First-principles data

When Br6CsLiPt [P312, No. 149] is calculated with r2SCAN+rVV10, the electron occupation of the 5p subshell per cesium atom is 6.0, the occupied Cs 5p band centre relative to the VBM is -6.99 eV, the electron occupation of the 5d subshell per platinum atom is 8.2, the occupied Pt 5d band centre relative to the VBM is -3.29 eV, the electron occupation of the 4p subshell per bromine atom is 5.4 and the occupied Br 4p band centre relative to the VBM is -1.47 eV. We ran r2SCAN meta-GGA on BaCuIn2Sn [I4mm, No. 107] and found that its DOS at E_F with SOC is 0.35 per eV per atom.